Simulation summary

Crystal	Space group	System	experimental value	Method	Result
Fe₃O₈Si₂	P2₁/c	-	-	r2SCAN+U	largest atomic moment 3.98 μB; magnetisation 0.00 T; lead of parallel spins over the best other order -69 meV per magnetic atom
FeS₈Ta₄	P6₃/mmc	-	-	r²SCAN	density 7.29 g/cm³; energy above competing phases -10 meV/atom; cohesive energy 5.80 eV/atom; states at Fermi level 0.37 per eV per atom
BrNRaSr	R3̄m	-	-	r2SCAN+rVV10	formation energy -1.42 eV per atom
BeHg₃Te₄	I4̄2m	-	-	r2SCAN+rVV10	density 7.50 g/cm³; energy above competing phases 14 meV/atom; cohesive energy 2.24 eV/atom
Cs₂O₈V₃	P4bm	-	-	HSE06	calculated band gap 2.99 eV
Cr₄GeSe₈	F4̄3m	-	-	r²SCAN	volume 22.2 Å³ per atom
Mn₂Si₂Y	I4/mmm	double counting: fixed, kelvin: 600	-	r2SCAN+DMFT at 600 K with a fixed double counting	magnetic ions' share of the states at the poorer edge of the gap by DMFT, taken as 0 if there is no gap or a wide band sets it 0.00 %
ClH₂ISr₂	P4mm	-	-	r²SCAN	formation energy -1.58 eV per atom
Ag₆F₁₂Sb	R3̄	-	-	r²SCAN	density 5.51 g/cm³; energy above competing phases 34 meV/atom; cohesive energy 3.18 eV/atom; states at Fermi level 0.35 per eV per atom
Ca3C3Cl2	Cmcm	-	-	r²SCAN	magnetic moment 0.00 μB per atom
AlGe₅Mn₆Sc	P6̄m2	-	-	r²SCAN	largest atomic moment 2.46 μB; magnetisation 0.82 T; size of the spin polarisation at Fermi level 51 %; lead of parallel spins over the best other order 6 meV per magnetic atom
FeNdRu	Imma	-	-	r²SCAN	gain of a non-collinear order over the lowest collinear one 0.0 meV per magnetic atom; gain of a non-collinear order with the crystal held 0.0 meV per magnetic atom; gain of a non-coplanar order over the lowest flat or collinear one 0.0 meV per magnetic atom; gain of the lowest order found, collinear or not, over the try's own 0.0 meV per magnetic atom; lead of the lowest order, collinear or not, over parallel spins 0.0 meV per magnetic atom
C₆F₈	P2₁/c	(101) slab	-	r2SCAN+D4	surface energy 0.09 J/m²
Be₂CuGaSe₄	I4̄	-	-	r²SCAN	shear modulus 43 GPa; Young's modulus 109 GPa
Ca₂H₃I	P3̄m1	-	-	r2SCAN+rVV10	bulk modulus 43 GPa
YPO4·2H2O	C2/c	-	-	G0W0 with spin-orbit coupling	calculated band gap 9.28 eV
YCrO₃ (yttrium orthochromite)	Pnma	-	-	r2SCAN+U	formation energy -3.23 eV per atom
Ti4Al3	I4/mmm	-	-	r2SCAN+rVV10	formation energy -0.38 eV per atom
orthorhombic iron disilicide	-	share: 5	band gap = 0.85 eV (β, direct)	HSE06 with 5% exact exchange	band gap by HSE06 with 5% exact exchange 0.86 eV
double perovskite Ba₂CaO₆Te	-	-	-	AFQMC on cohesion (against r2SCAN)	correction by AFQMC to the cohesive energy -0.05 eV per atom
BiInSeS2	P21/m	-	-	HSE06	calculated band gap 1.80 eV
In₄O₇Sn	Pmn2₁	-	-	HSE06	calculated band gap 2.24 eV
high-temperature barium metasilicate	-	-	-	HSE06	calculated band gap 6.38 eV
Cu2CdGeTeSe3	Cm	-	-	r2SCAN+rVV10	formation energy -0.34 eV per atom